Crystal	Symmetry	Case	Method	Remark	Result
orthorhombic SrGaP	Pnma	Te on the P site, 1 in 8	HSE06 hybrid DFT	doubtful: it includes the strain energy of another functional's geometry	substitution energy 0.39 eV
Mo2CSi	P-6m2	(11-20) surface, 7.4 Å film	HSE06 hybrid DFT	-	work function 4.20 eV